DFT results

Al3 Pt2 (space group P-3m1, #164), N interstitial; DFT (r2SCAN); ΔV_rel, 180-site supercell 7.3 Å³; nearest defect atom–Al distance 1.89 angstrom; Bader net charge of the nitrogen atom forming the defect -2.21 e
elementary step *SiO → *O + *Si on the Si-terminated tetragonal WSi2(112) surface; optB88-vdW//rev-vdW-DF2 (remark: not checked against measurements; the surface itself rearranges); reaction energy E_rxn, non-interacting separate adsorbates 0.04 eV
gaseous In(OMe)2⁻, singlet, anion of: dimethoxoindium; ωB97X-D3(BJ); minimum center–ligand bond length r(In–O) 2.104 angstrom; longest In–O distance from the central atom to a ligand 2.137 angstrom; O-In-O bond angle 94 degrees
gaseous methylgallium (GaMe), Ga atom (bonded to C), single molecule in vacuum; HSE06 ΔSCF on r2SCAN+rVV10 geometries (remark: its lab check passed, but lacked some of these elements; its calibration, in a metal, may not carry over); binding energy Eb of the gallium 2p3/2 level with respect to the vacuum level on a scale anchored to one measured peak 1124.32 eV
breakdown of CCCC already adsorbed on Si-terminated Mo3Si(110) into CCC* and adsorbed C; optB88-vdW//rev-vdW-DF2 (remark: not checked against measurements); reaction energy E_rxn, non-interacting separate adsorbates 0.88 eV
wurtzite gallium mononitride, Al-for-Ga substitution adjacent to a Ga vacancy, charge -2, spin 1/2, about C1 symmetry, nucleus: Ga with 4 N at 1.92 to 1.95 Å, 1.93 Å from the atom with the most spin; PBEsol on HSE06 geometries; ⁶⁹Ga quadrupole coupling constant -14.1 MHz; Voronoi atomic spin population ρ 0.000 electrons
(001)-oriented SrVO3/P4mm-KNbO3/SrVO3 heterostructure with SrO-terminated electrodes under short-circuit boundary conditions, 17 cation planes thick, ending in NbO2, cubic perovskite SrVO3 strained to fit the film, abrupt single-domain model, planes counted from the interface that the polarization points away from; r2SCAN+rVV10 (remark: not checked against measurements); layer-averaged cation Bader charge (cation layer 1) 2.80 e; layer-averaged cation Bader charge (cation layer 2) 0.83 e; layer-averaged cation Bader charge (cation layer 3) 2.85 e; layer-averaged cation Bader charge (cation layer 4) 0.83 e; layer-averaged cation Bader charge (cation layer 5) 2.85 e; layer-averaged cation Bader charge (cation layer 6) 0.83 e
clean W(110), reaction Mo(NMe2)4 → C8H23MoN4* + H* (by C-H scission; Mo(NMe2)4 = tetrakis(dimethylamido)molybdenum) at a full inhibitor layer of butanethiol (bound by BuSH → C4H9* + S* + ½ H2; 2.7 per nm²), less one molecule per cell,, 1.48 nm² supercell; optB88-vdW//r2SCAN+rVV10 (remark: not checked against measurements; an unconfirmed saddle); ETS relative to the separated reactants -0.66 eV; transition-state energy difference between the inhibited and uninhibited surfaces (inhibited − uninhibited, each at its best site) 2.98 eV
gas-phase dissociative electron attachment e⁻ + Mg(EtCp)2 → Mg(EtCp)⁻ + EtCp; PBE0-D3(BJ)//ωB97X-D3(BJ) (remark: not checked against measurements); 0 K thermochemical limit for the reaction 2.32 eV
fluorinated wz-ZnO(10-10) (11.9 F/nm²) with adsorbed HfCl4, molecular adsorbate, areal density 0.75 nm⁻²; RPA@PBEsol//r2SCAN+rVV10 (remark: not checked against measurements; the surface is metastable, as it has a lower form; at best metastable, as a reacted form is lower in r2SCAN+rVV10; a bond of the surface opens); binding energy to the surface (negative if bound) -1.80 eV
aqueous cleavage of the In-O bond of In(OH)2(H2O)-OGa(OH)2(H2O) (a cluster model of an oxide of In, Ga, Zn or Sn, such as IGZO or ITO) by HCl, via initial addition of the incoming ligand to the metal, 1 M etchant as a preformed complex, 3 added explicit waters; PBE0-D3(BJ)/SMD//B3LYP-D4 (remark: this method missed its lab check; includes the metal's uptake of water; the metal may hold too few waters; forms with a further bridge, which can be much lower, were left out); ΔG(separated reactants → reactant complex) at 25 °C -83.5 kJ/mol; first transition-state free energy referenced to the reactants at infinite separation (indium–chlorine bond formation, 25 °C) -49.0 kJ/mol; Gibbs free energy of the intermediate (bond intact, new non-water ligand on the metal) relative to the separated reactants at 25 °C -101.6 kJ/mol; ΔG(isolated reactants → transition state 2) for cleavage of the In–O bond at 25 °C -71.3 kJ/mol; G(product complex) − G(separated reactants) at 25 °C -80.6 kJ/mol
gaseous AcOnBu, name: butyl acetate; binary-encounter-Bethe (BEB) theory on Hartree-Fock orbitals with an ωB97M-V threshold (remark: not checked against measurements); total EI cross section (12 eV) 0.143 Å²; total EI cross section (15 eV) 1.07 Å²; total EI cross section (20 eV) 4.34 Å²; total EI cross section (30 eV) 10.0 Å²; total EI cross section (50 eV) 15.3 Å²; total EI cross section (70 eV) 16.9 Å²
Hf(NEtMe)4 adsorbed on bare Cu2O(111), molecular adsorbate, areal density 0.81 nm⁻²; rev-vdW-DF2//r2SCAN+rVV10 (remark: not checked against measurements); binding energy to the surface (negative if bound) -3.08 eV
amorphous In-Ga-Zn-O (In:Ga:Zn = 2:1:1), In atom (bonded to 5 O; 3.12 Å from the defect) at interstitial H (charge -1; as H on metal; nearest metals Ga at 1.9 Å, In at 2.0 Å, Zn at 2.5 Å, In at 3.0 Å and In at 3.1 Å); DFT (r2SCAN) (remark: such values missed their lab check, which had only other elements; a learned potential made the glass; usually not the lowest form at this charge); ¹¹⁵In NMR quadrupolar coupling parameter C_Q 179 MHz; EFG asymmetry parameter η 0.81
clean Co(0001), reaction [C6H5N]H* + CoCp2 → [C6H5N]Co(C5H5)* + CpH (CoCp2 = bis(cyclopentadienyl)cobalt) at a full inhibitor layer of aniline (bound by aniline → C6H6N* + ½ H2; 2.0 per nm²), 1.47 nm² supercell; rev-vdW-DF2//r2SCAN+rVV10 (remark: not checked against measurements); ΔE_rxn (separated reactants → separated products) 0.02 eV
decomposition of adsorbed SiI2 to adsorbed SiI and adsorbed I on silicon-terminated TiSi(210) (indexed with b < c < a); rev-vdW-DF2; Si-I bond length in the transition state (breaking bond) 3.41 angstrom; magnitude of the TS imaginary frequency with the slab atoms held fixed 84 cm⁻¹; net charge on the adsorbate at the saddle point (Bader partitioning) -0.71 e; zero-point vibrational energy correction to the forward reaction barrier -0.01 eV
Mo interstitial in hydrogenated amorphous silicon (a-Si:H, 10 at.% H), lowest-energy site per supercell, averaged over supercells; HSE06 on r2SCAN geometries (remark: not checked against measurements; a learned potential made the glass; charge or spin leaves the guest in some cells; an electronic state is unsure); trap level Et − Ev (2+/+) 0.39 eV; trap level Et − Ev (+/0) 0.60 eV
initially clean rutile SnO2(110) with 1.6 O atoms per nm² each replaced by 2 Cl atoms, 1.29 nm² surface cell; r2SCAN+rVV10 (remark: from a provisional projection; sensitive to the slab's thickness); ⟨ICOHP⟩ of Cl–Sn bonds, added Cl bound to 2 Sn -3.84 eV; avg. Cl-Sn bond order from ICOBI, added Cl on 2 Sn 0.49
LiSr2Ge3 (space group Fmmm), r2SCAN structure, axes a < b < c; LAK + Boltzmann transport with a constant mean free path (remark: not checked against measurements); transverse orbital magnetoresistance Δρ/ρ at Bλ = 100 T nm (averaged over three axes) 0.98 %; transverse orbital magnetoresistance Δρ/ρ at Bλ = 1000 T nm (averaged over three axes) 45 %; longitudinal orbital MR ratio [ρ(B) − ρ(0)]/ρ(0) at Bℓ = 100 T nm, three-axis mean 0.26 %; longitudinal orbital MR ratio [ρ(B) − ρ(0)]/ρ(0) at Bℓ = 1000 T nm, three-axis mean 3.8 %
individual Sn atom on the (111) surface of Cu, without surface reaction; DFT (PBEsol) (remark: the same calculation in r2SCAN+rVV10 missed its lab check; the program warned about an electronic state); energy gain on adsorption of an isolated atom, E(slab) + E(free atom) − E(adatom/slab) 3.71 eV
amorphous In-Ga-Zn-O (In:Ga:Zn = 1:3:6), Ga atom (bonded to 5 O; 3.16 Å from the defect) at interstitial H (charge -1; as a hydroxyl; nearest metals Ga at 2.4 Å, Zn at 2.5 Å, Zn at 2.6 Å, Zn at 2.7 Å and Ga at 2.9 Å); LAK on r2SCAN geometries (remark: such values missed their lab check; a learned potential made the glass; metals trap two of the electrons, and in HSE06 such forms are almost never as stable as charge +1; includes a lasting rearrangement of the glass); ⁷¹Ga quadrupole coupling constant (C_Q) 17.1 MHz
amorphous SiO2 with 4.1 OH groups per square nanometer, reaction O-H* + O-HfBr3* → (O)2HfBr2* + HBr (later ligand exchange; following O-H* + HfBr4 → O-HfBr3* + HBr; the grafted Hf is bonded to one O and one OH of the surface), 1.45 nm² surface cell; r2SCAN+rVV10 (remark: one patch of a glass that a learned potential made); qB(reacting Hf, TS) 2.48 e; qB(reacting Br, TS) -0.42 e
O at an interstitial site in amorphous In-Ga oxide (In:Ga = 1:1 at. ratio), site hosting a peroxide anion at net defect charge 0, cation–O distances 1.91 Å (Ga) and 2.34 Å (In) for one atom, 2.13 and 2.28 Å (both In) for the other; HISS (remark: a learned potential made the glass; not checked against measurements, and a related check on crystals missed; a single hole may be bound too weakly; one site in one model; includes a lasting rearrangement of the glass); effective correlation energy U -0.63 eV
amorphous In-Ga mixed oxide with a molar In-to-Ga ratio of 1:5, O atom (bonded to 1 In and 2 Ga at 1.83 to 2.18 Å), sample 2, generated by quenching, no defect introduced; DFT (r2SCAN) (remark: such values missed their lab check; a learned potential made the glass); C_Q(¹⁷O) 6.13 MHz; EFG asymmetry parameter η 0.09